DFT results

compound	system	theory	remark	removal energy (at the easiest site found, with any ligands taken from the surface) [eV]
initially unpassivated molybdenum (100) surface with fluorine adsorbed to an areal density of 30.3 atoms/nm²	removal of one surface atom as MoF4(g), 0.79 nm^2 surface supercell	rev-vdW-DF2//r2SCAN+rVV10	not checked against measurements; a rebuilt layer, which a real surface needn't reach; an upper bound; its electronic state is in doubt; r2SCAN+rVV10's magnetism here may be an artefact	2.06